First-principles data

1. tetragonal GdRuSi in P4/nmm: r2SCAN heat of formation -0.85 eV atom⁻¹
2. monoclinic Cs6Pr4Te9 in P2/m: PBE (remark: 4f moments left out) magnetic moment 0.00 μB/atom
3. KNaCaBr4 in Imma: r2SCAN+rVV10 heat of formation -2.02 eV atom⁻¹
4. cubic Li2CrO4 in Fd-3m: DD-r2SCANH smallest vertical gap relative to the band gap E_g, both from DD-r2SCANH 0.00 eV
5. TaWC in P21212, no spin: r2SCAN heat of formation -0.38 eV atom⁻¹
6. ScCoSi2 in P63/mmc: r2SCAN density 4.69 g/cm³, E_compound − E_competing phases -15 meV/atom, cohesive energy 5.25 eV atom⁻¹, density of states at the Fermi level 0.10 per eV per atom
7. cubic PbAc2MnO6 in Fm-3m: r2SCAN+U site magnetic moment (max.) 3.82 μB, μ_0M 0.00 T, absolute spin polarisation at the Fermi level 0.0 %, energy change from FM to the most stable non-FM ordering -139.9 meV per magnetic atom
8. tetragonal Th2BC2 in I4/mmm, non-spin-polarized: r2SCAN atomic volume 16.0 Å³ per atom
9. Cr3CAs in Cmcm: r2SCAN atomic volume 12.6 Å³ per atom
10. orthorhombic HfMoGe in Pnma, non-spin-polarized: r2SCAN density 11.25 g/cm³, cohesive energy 5.88 eV atom⁻¹, density of states at the Fermi level 0.364 per eV per atom
11. LiGdTi2O6 in Pmc21: r2SCAN+U magnetic moment 0.00 μB/atom
12. hexagonal YFeCo4 in P6/mmm: r2SCAN atomic volume 14.0 Å³ per atom
13. hexagonal YbCdGe in P-62m: r2SCAN shear modulus G 40.6 GPa, Young's modulus (Y) 100 GPa
14. orthorhombic CuScZrSe4 in Imma: PBE atomic volume 23.6 Å³ per atom
15. CrTi2O6 in C2/m: r2SCANh electronic band gap (r2SCANh hybrid meta-GGA) 1.35 eV, difference between the direct and fundamental band gaps (r2SCANh) 0.08 eV
16. orthorhombic Na3Sb in Cmcm: PBE heat of formation -0.35 eV atom⁻¹; vs measured: Na3Sb (Na3Bi type, P63/mmc): formation enthalpy = -47.2 kcal/mol (298 K)
17. tetragonal Co3Ni2Be5 in P4/mmm: r2SCAN magnetic moment 0.02 μB/atom
18. orthorhombic V2NiH6 in Immm: r2SCAN magnetic moment 0.00 μB/atom
19. orthorhombic KPd3O6 in C2221: PBE density 3.81 g/cm³, E_compound − E_competing phases 232 meV/atom, cohesive energy 3.44 eV atom⁻¹, density of states at the Fermi level 0.43 per eV per atom
20. cubic K2NaYF6 in Fm-3m: PBE atomic volume 17.6 Å³ per atom
21. RbBiTi2O6 in I4mm: r2SCAN+rVV10 heat of formation -2.68 eV atom⁻¹
22. wurtz-stannite Ag2CdSiS4: HSE06 magnetic moment 0.00 μB/atom
23. hexagonal Cu3Sn in P63/mmc: r2SCAN magnetic moment 0.00 μB/atom
24. monoclinic Li5Pd6Pb3 in Cm: r2SCAN atomic volume 17.3 Å³ per atom